Computed values

(123̄2)-oriented V₄S₇ surface (#147) / r²SCAN / E_surf: 0.39 J/m^2